Simulation summary

A (110)-oriented surface of CdHf (space group P4/nmm) (slab thickness = 6.4 Å) was studied in GGA-PBE (remark: doubtful: it includes the strain energy of another functional's geometry), where its surface energy γ equals 1.4 J m⁻². FeLiP (space group P4/nmm) was studied in vdW-DF-C09, where its N(E) within ~0.4 eV of EF equals 0.571 states/eV per atom. Within GGA-PBEsol, a (001)-oriented surface of rock salt strontium sulfide (slab thickness = 14.8 Å) is found to have an IP of 4.5 eV. Substitutional N on the O site (site 2 of 3) in thortveitite-type indium germanate (space group C2/m) (x_N = 14.3%) was studied in GGA-PBE, where its a equals 6.795 Å, its unit cell dimension b equals 9.084 Å, its lattice parameter c equals 5.071 Å, its avg. dopant–NN distance (2 neighbors) equals 1.830 Å and its ΔV_atom/V_atom equals 1.633 %. Within HSE06 hybrid DFT, Ge3Si (space group P63mc) is found to have a computed Eg of 0.9 eV. Within r2SCAN meta-GGA, the (010) surface of Mg2HgZnO4 (space group Amm2) (4.0 Å film) is found to have a mean nearest-neighbour distance of 1.923 Å, a film thickness measured between the outermost atomic centers of 2.825 Å and a closest atom–atom distance of 1.873 Å. Within LAK, a sheet of SSe3Sn2 (space group P21/m) (1L) (remark: doubtful: it includes the strain energy of another functional's geometry) is found to have a formation energy from the elements of -0.3 eV per atom. A neutral Se vacancy (site 1 of 5) in In3Ga5Te3Se5 (space group P3m1) (48-atom cell) was studied in PBE+D3(BJ), where its average outward displacement of the defect's nearest neighbors equals -0.074 Å and its maximum host-atom displacement equals 0.919 Å. Within rVV10, a sheet of GaInSSe (space group P63mc) (4-layer stack) (remark: doubtful) is found to have an electron affinity of 5.1 eV. Within revPBE+D3(BJ), B2C14CsRb (space group Imm2) is found to have a ΔH_mix relative to CsBC7 (Amm2) and RbBC7 (Amm2) of 1.284 meV atom⁻¹. The (001) surface of CaI2 (space group Pnnm) (9.1 Å film) was studied in PBEsol+D3(BJ), where its electron affinity equals 2.4 eV. Within GGA-PBEsol, InO6Y3 (space group Pc) is found to have a V/N of 13 Å³ per atom. Within PET-OMat-S (machine-learned potential), Ta2Nb2CN3 (space group P3m1) is found to have a lowest ω_opt(Γ) (< 0 if imaginary) of 92.18 cm⁻¹. Within DFT-LDA, substitutional O on the N site (site 1 of 2) in boron nitride (space group P-6m2) (1/18 substitution) (remark: doubtful: it includes the strain energy of another functional's geometry) is found to have a ΔE_sub of 1.5 eV. Ge3P4 (space group P63/m) was studied in GGA-PBE, where its ρ equals 3.347 g/cm3, its mean nearest-neighbour distance equals 2.375 Å, its a equals 10.02 Å, its lattice parameter c equals 3.899 Å and its average nearest-neighbor distance around Ge (CN = 4) equals 2.387 Å. Within HSE06 hybrid DFT, BrClNa2 (space group R-3m) is found to have a computed largest gap near EF of 5.810 eV and a computed E_gap (HOMO-LUMO) of 5.810 eV. Within HSE06@PBE, a (100) film of HfO2 (about 10 Å thick, with S for the outermost O) is found to have a computed Eg of 2.6 eV. A neutral Ge vacancy in Pt3PdGeSi3 (space group Pm) (32-atom cell, from the pure elements) was studied in r2SCAN meta-GGA, where its E_f equals 0.5 eV. A sheet of platinum disulfide (space group P-3m1) (1L) was studied in GGA-PBE, where its IP equals 6.2 eV. Within GGA-PBEsol, Si substituting for P in TaNbAsP (space group Imm2) (11.1% Si) is found to have an a of 3.374 Å, a unit cell dimension b of 3.388 Å, a lattice parameter c of 11.45 Å, an avg. dopant–NN distance (6 neighbors) of 2.571 Å and a ΔV_atom/V_atom of 0.328 %. WMoSeTe3 (space group P3m1) was studied in HSE06 hybrid DFT, where its computed largest gap near EF equals 1.074 eV and its computed E_gap (HOMO-LUMO) equals 1.074 eV. Within HSE06@PBE, a (11-20)-oriented surface of GaInP2 (space group P3m1) (slab thickness = 4.0 Å) is found to have an IP of 6.1 eV. A neutral F interstitial in Al2GaInN4 (space group P-42m) (32-atom supercell, referenced to the pure elements) was studied in GGA-PBE, where its E_f equals 0.7 eV. A (11-20)-oriented surface of C4Si3Sn (space group P3m1) (slab thickness = 8.1 Å) was studied in HSE06 hybrid DFT, where its computed Eg equals 0.9 eV.